Calculated properties

1. Au8Ag3, (100) film, about 13 Å thick ({510} on the underlying cubic axes): TM density of states within about 0.2 eV of the Fermi level 0.273 states/eV per atom
2. W2N3 (space group P63/mmc): HSE12s density of states within about 0.4 eV of the Fermi level 0.274 states/eV per atom
3. ZnPdIrCa<sub>2</sub> (space group Imm2, orthorhombic), (100)-oriented surface, 8.3 Å thick layer: r2SCAN meta-GGA surface energy 1.14 J/m²
4. MnFe2PtCo2 (space group P2/m): rMS-RPBEl net magnetic moment 2.35 μB per atom
5. In4P3Sb (space group Pmm2), Pb substituting for In (next to 2 P and 2 Sb), 1 in 16: SevenNet-l3i5 (machine-learned potential) substitution energy 0.71 eV
6. InZr<sub>4</sub>C<sub>2</sub>S (space group P-6m2, hexagonal), neutral S on the C site (SC), 32-atom cell, chemical potentials of the pure elements: r2SCAN+SOC (remark: doubtful: it includes the strain energy of another functional's geometry) formation energy -0.31 eV
7. Co<sub>4</sub>NbSc (space group F-43m, cubic), Pt dopant on a Co site (PtCo), 1 of 16 replaced: r2SCAN meta-GGA lattice constant a 6.768 Å, mean distance from the doped site to its 6 nearest neighbours 2.481 Å, change in volume per atom 2.277 %
8. strontium gallate (space group Fd-3m, cubic): SOGGA11 formation energy -1.62 eV per atom
9. RuCaBN (space group P4/nmm, tetragonal): HSE06 hybrid DFT computed band gap 0.00 eV
10. HgBa<sub>2</sub>AsSb (space group P2<sub>1</sub>/m, monoclinic), (010)-oriented surface, 7.1 Å thick layer: r2SCAN meta-GGA ionization potential 3.54 eV
11. dicobalt carbide (space group Pnnm, orthorhombic), (001)-oriented surface, 7.1 Å thick layer: DFT (PBEsol) surface energy 3.04 J/m²
12. Nb<sub>2</sub>Hf<sub>2</sub>CN<sub>3</sub> (space group P2/m, monoclinic), neutral B in an interstitial position (B<sub>i</sub>), 32-site supercell: r2SCAN meta-GGA largest shift of a host atom 1.458 Å
13. InAl2PSb2 (space group P3m1), (11-20) surface, 4.3 Å film: MS-B86bl ionization potential 5.32 eV
14. PtRh<sub>3</sub> (space group P6<sub>3</sub>/mmc, hexagonal), neutral Rh on the Pt site (RhPt), 24-atom simulation cell, Pt-rich chemical potentials: HSE06 hybrid DFT (remark: doubtful: it includes the strain energy of another functional's geometry) formation energy -0.13 eV
15. zinc-blende aluminum phosphide (space group F-43m, cubic), Ir dopant on an Al site (IrAl), 1 of 27 replaced: DFT (PBEsol) (remark: doubtful) net spin moment of the cell 0.248 μB, largest spin moment on one atom 0.064 μB
16. Cd<sub>6</sub>SSe<sub>3</sub>Te<sub>2</sub> (space group Cm, monoclinic), neutral Te-site vacancy (VTe) (site 2 of 2), 24-site supercell: HSE06 hybrid DFT computed widest gap near the Fermi level 1.404 eV, computed gap between filled and empty levels 1.404 eV